Compound & Symmetry & System & Method & Remark & Result & experiment \\
\hline
Au8NiMnSc2 & I4/mmm & - & PET-OMat-S (machine-learned potential) & - & G_VRH 26.38 GPa; VRH Young's modulus 73.79 GPa; c11 196.8 GPa; c12 47.01 GPa; c13 107.5 GPa; c33 183.5 GPa & - \\
Na2H2ClF3 & Pm & (001)-plane biaxial strain: +1.5% & HSE06 & without LO-TO splitting & highest optical phonon frequency at Γ 2496 cm-1 & - \\
Mg5HgSe4Te2 & P3m1 & - & r2SCAN & - & m_e* 0.17 m_e & - \\
GaCuGe & F-43m & - & PBEsol & without LO-TO splitting & highest optical phonon frequency at Γ 190 cm-1 & - \\
Rh2SrSb2 & P3221 & - & LDA & - & formation enthalpy -0.59 eV per atom & - \\
W3V2Ti2 & R-3m & - & vdW-DF3-opt2 & - & average volume per atom 15.1 A^3/atom & - \\
SnSiO4 & Pnc2 & - & LDA & without LO-TO splitting & highest optical phonon frequency at Γ 840 cm-1 & - \\
GaInAs2 & R3m & using the InGaP2 cell parameters & r2SCAN+D3(BJ)-ATM & - & calculated lowest direct bandgap 0.790 eV & Ga0.5In0.5As (alloy, F-43m): band gap 0.72 eV (polycrystal, 300 K, direct, n = 5e16 to 2.5e18 cm-3, photoconductivity) \\